{"formula": "Bi₃Ta₂N₃O₄", "sg": "I-4m2", "xc": "DFT-PBE", "near-Fermi-level density of states (DOS, window half-width ≈ 0.4 eV) [states/eV per atom]": 0.192}
{"formula": "Fe₃CoPt₃Ni₅", "sg": "Pmm2", "xc": "DFT-PBE", "near-Fermi-level density of states (DOS, window half-width ≈ 0.4 eV) [states/eV per atom]": 0.838, "spin polarisation in the vicinity of the Fermi level [%]": -54.21, "largest local spin magnetic moment μ_spin [Bohr magnetons]": 3.050}
{"formula": "MoPtS₄", "sg": "P-3m1", "case": "uniaxial strain ε = -1% along [0001]", "xc": "GFN1-xTB (tight binding)", "near-Fermi-level density of states (DOS, window half-width ≈ 0.4 eV) [states/eV per atom]": 0.397}
{"formula": "WMo₂ReSe₈", "sg": "Pmm2", "case": "under biaxial strain of +2% in the (010) plane", "xc": "optB86b-vdW", "near-Fermi-level density of states (DOS, window half-width ≈ 0.4 eV) [states/eV per atom]": 0.246}
{"formula": "Hf₂WMo₃N₆", "sg": "P3m1", "case": "at p = 1.5 GPa", "xc": "WC", "near-Fermi-level density of states (DOS, window half-width ≈ 0.4 eV) [states/eV per atom]": 0.398}
{"formula": "TaMn₂ Laves phase", "xc": "DFT-PBEsol", "near-Fermi-level density of states (DOS, window half-width ≈ 0.4 eV) [states/eV per atom]": 1.414}
{"formula": "GaB7N4As4", "sg": "Pmm2", "case": "on the lattice of GaB7N4P4", "xc": "rev-vdW-DF2", "near-Fermi-level density of states (DOS, window half-width ≈ 0.4 eV) [states/eV per atom]": 0.035}
{"formula": "ordered Zr₀.₅Hf₀.₅Si₂", "sg": "P2/c", "xc": "DFT-PBEsol", "near-Fermi-level density of states (DOS, window half-width ≈ 0.4 eV) [states/eV per atom]": 0.333}
{"formula": "NbW₂MoSe₈", "sg": "Imm2", "case": "under biaxial strain of +0.75% in the (010) plane", "xc": "DFT (r2SCAN)", "remark": "doubtful", "near-Fermi-level density of states (DOS, window half-width ≈ 0.4 eV) [states/eV per atom]": 0.262}
{"formula": "HfSiCSn", "sg": "P3m1", "case": "constrained to the GeSiCSn lattice", "xc": "vdW-DF-C09", "near-Fermi-level density of states (DOS, window half-width ≈ 0.4 eV) [states/eV per atom]": 0.529}
{"formula": "Ti₃Ta₃C₄Si₂", "sg": "P3m1", "case": "+4.5% biaxial strain in (10-10), no Poisson relaxation", "xc": "DFT-PBEsol", "near-Fermi-level density of states (DOS, window half-width ≈ 0.4 eV) [states/eV per atom]": 0.427, "strain energy [meV atom⁻¹]": 71.36, "mean in-plane normal stress in the tension-positive convention [GPa]": 18.72}
{"formula": "NbZrSi₂O₈", "sg": "I-4m2", "case": "+3.6% uniaxial deformation along [001], cell otherwise fixed", "xc": "DFT-PBEsol", "near-Fermi-level density of states (DOS, window half-width ≈ 0.4 eV) [states/eV per atom]": 0.281, "strain energy [meV atom⁻¹]": 19.93, "longitudinal stress in uniaxial tension (+) or compression (−) [GPa]": 15.95}
{"formula": "CrTiVN₃", "sg": "P-3m1", "case": "constrained to the CrTiNbN₃ lattice", "xc": "DFT (LDA)", "near-Fermi-level density of states (DOS, window half-width ≈ 0.4 eV) [states/eV per atom]": 0.711, "spin polarisation in the vicinity of the Fermi level [%]": 7.73, "largest local spin magnetic moment μ_spin [Bohr magnetons]": 1.935}
{"formula": "Hf2Zr5CN6", "sg": "Cm", "case": "+2.4% biaxial strain in the (001) plane", "xc": "DFT (r2SCAN)", "near-Fermi-level density of states (DOS, window half-width ≈ 0.4 eV) [states/eV per atom]": 0.290}
{"formula": "Sr₃Nb₂S₇", "sg": "C2/m", "case": "at p = 1 GPa", "xc": "rev-vdW-DF2", "remark": "doubtful", "near-Fermi-level density of states (DOS, window half-width ≈ 0.4 eV) [states/eV per atom]": 0.269}
{"formula": "CoNiSi₄", "sg": "C2/m", "case": "under biaxial strain of +1.5% in the (001) plane", "xc": "DFT-PBEsol", "near-Fermi-level density of states (DOS, window half-width ≈ 0.4 eV) [states/eV per atom]": 0.192, "strain energy [meV atom⁻¹]": 4.681, "mean in-plane normal stress in the tension-positive convention [GPa]": 3.845}